At the r²SCAN level, IrPdPt3 (P-1) shows an electrons per atom (filled shells, Ir 5d) of 7.8, a band centre from the Fermi level (filled shells, Ir 5d) of -3.47 eV, an electrons per atom (filled shells, Pd 4d) of 9.2, a band centre from the Fermi level (filled shells, Pd 4d) of -2.93 eV, an electrons per atom (filled shells, Pt 5d) of 8.9 and a band centre from the Fermi level (filled shells, Pt 5d) of -3.60 eV.